DFT results

Compound  Space group  System  Method  Remark  Result
PtAg  P4/mmm  -  DFT-r2SCAN  -  ΔEf 0.02 eV/atom
tetragonal Cu2SiF6  I4/m  -  r2SCAN+U  -  V/N 12.9 A^3/atom
orthorhombic MoAlSi  Fdd2  -  r2SCAN+rVV10  -  net magnetic moment μ 0.00 μB/atom
monoclinic Rb3Ti8O8N4  P2_1/m  -  DFT-r2SCAN  -  crystal density 4.85 g cm⁻³; energy above the lowest-energy combination of other phases 25 meV per atom; cohesive energy of the solid 6.05 eV/atom; density of states at the Fermi level 0.30 per eV per atom
Ti3Al5  C2/m  (11-1) surface  DFT-r2SCAN  -  workfunction 4.43 eV
Cs2HfI4Br2  C2/m  -  r2SCAN+rVV10  -  net magnetic moment μ 0.00 μB/atom
monoclinic RbSiF5  Cm  (112) surface  r2SCAN+rVV10  -  E_surf 0.14 J m-2
VMoO5  Pnma  -  r2SCANh  the magnetic order is undecided  net magnetic moment μ 0.14 μB/atom
monoclinic Tl5Nb4Se8  Pm  -  r2SCAN+rVV10  -  net magnetic moment μ 0.00 μB/atom
monoclinic PtTiS4  P2/m  -  r2SCAN+rVV10  -  crystal density 5.32 g cm⁻³; energy above the lowest-energy combination of other phases 79 meV per atom; cohesive energy of the solid 4.77 eV/atom
cubic Mg4Al6O12Te  I-43m  -  HSEsol  -  theoretical energy band gap 4.44 eV
tetragonal CoSn2  I4/mcm  (110) surface  DFT-r2SCAN  -  workfunction 4.62 eV